First-principles data

Formula & System & Theory & Remark & Result \\
\hline
P_Ta in TaSi₂(101̄2) (Si-terminated, site depth 4.2 Å) & P shifts off the site during geometry optimization & rev-vdW-DF2 & this method missed its lab check on pure metals; metastable, as a structure with a displaced host atom lies lower & formation energy of substitutional P at the Ta site relative to PH₃(g) − 3/2 H₂(g) and Ta(s) 3.45 eV \\
the gas-phase dissociative electron attachment e⁻ + WCl2Br3 → WClBr3 + Cl⁻ & - & PBE0-D3(BJ)//ωB97X-D3(BJ) & not checked against measurements & thermodynamic threshold energy at 0 K -0.80 eV \\
dried amorphous SiO₂ surface with strained, exposed Si and a free OH density of 1.4 nm⁻² & C atom (in C5H9O2; bonded to 4 C) of reacted tBuCOOH (split into C5H9O2 (on Si) and H (on O)), at a coverage of 0.69/nm² & HSE06 ΔSCF on r2SCAN+rVV10 geometries & its lab check passed, but had no case like this; one small patch, and a learned potential made the glass; the surface is metastable, as it has a lower form; other products may be lower & EB(C 1s) (adsorbate-free surface E_vac = 0, calibrated to one experimental line) 291.45 eV \\
a-SiOC with 9% C and no H, with a single La interstitial & total charge +1, sample mean over the set of cells & DFT-r2SCAN & the glass is a bond-switching model; an electronic state is unsure; charge or spin leaves the guest in some cells & Bader charge of La at the transition state of migration 2.18 e; total magnetisation at the diffusion saddle point 0 μB; shortest interatomic distance to La at the migration transition state 2.06 Å; E_strain(TS) of the amorphous host, migration 7.54 eV \\
(2×1) phase of H-covered Si(001) & reaction GeH4(g) + H* → GeH3* + H2(g) (exchange with a surface group; the molecule's Ge atom gives one of its own H atoms to the leaving group, and takes the surface's) at a surface Si atom, cell cross-section 2.36 nm² parallel to the surface & r2SCAN+rVV10 & not checked against measurements & activation barrier from the adsorbed state 2.08 eV; energy of the transition state above the separated reactants 1.89 eV; reverse activation barrier measured from the adsorbed final state 2.21 eV; overall kinetic barrier for reaction and desorption (largest cumulative climb between any state and a later one) 2.08 eV \\
clean Mo(110) & reaction [C8H17S]* + MoCl5 → Cl* + [C8H17S]MoCl4* at a full inhibitor layer of 1-octanethiol (bound by OctSH → C8H17S* + ½ H2; 5.9 per nm²), cell footprint 1.54 nm² & rev-vdW-DF2//r2SCAN+rVV10 & not checked against measurements & energy of the separated products relative to the separated reactants 1.53 eV \\
pre-reaction complex of the gas-phase reaction WCl₅ + SiH(NH₂)₃ → WHCl₄ + SiCl(NH₂)₃ & doublet; second reactant: a molecular model of a hydride on nitride; surface modeled: silicon nitride & ωB97M-V//ωB97X-D3(BJ) & not checked against measurements; strong spin-orbit coupling is left out & enthalpy minus the summed enthalpies of the isolated reactants, all at 298 K -119.0 kJ mol⁻¹ \\
amorphous silicon oxycarbide with 9% C and no H (modelled as Si42C10O64) & reaction Si-C + H2O → Si-OH + H-C of one molecule with one Si-C bond, at one 2.05 Å bond picked for a low transition state, with the attacked Si bonded to 2 O and 2 C, and the leaving C to 4 Si at angles of 100°, 101° and 113° to the bond & rev-vdW-DF2 on r2SCAN+rVV10 geometries & the same calculation in r2SCAN+rVV10 missed its lab check on reaction energies; the glass is a bond-switching model & ΔE_rxn (vs. free molecule + empty glass, negative = favourable) -0.83 eV \\
a-Ga-Zn-O (Ga:Zn = 5:1) containing an H_i defect & 174-atom model no. 6, EF = E_CBM, chemical potential from ½H₂ & DFT-r2SCAN & a learned potential made the glass; the activation energy is too high, to judge by measurements & E_f + Em (lowest formation energy, long-range migration barrier), q = +1 0.87 eV \\
adsorbate-free RuAl(110) & etch step CCl4(g) → CCl3 (on 1 Ru) + Cl (on 1 Ru), where the CCl3 is held only through its Cl, with no bond from its C to the surface (CCl4 breaking its C-Cl bond), simulation cell with a 1.00 nm² cross-section parallel to the surface & r2SCAN+rVV10 & not checked against measurements; a far lower form of the product probably exists; its electronic state is in doubt; r2SCAN+rVV10's magnetism here may be an artefact; the product is barely a minimum & energy change from the separated reactants to the product -1.30 eV \\
gaseous GaH2(NMe2) & - & PBE0-D3(BJ) & - & d_Ga-H (central atom-ligand bond) 1.546 Å; d_Ga-N (central atom-ligand bond) 1.810 Å; intrinsic atomic orbital charge on the central Ga 0.57 e; net Bader charge on the Ga center 1.29 e \\
δ-NbNi₃ & r2SCAN-relaxed structure, a < c < b & r2SCAN + spin-orbit coupling & - & areal ballistic conductance for transport normal to the (111) plane 0.545 ×10¹⁵ S/m² \\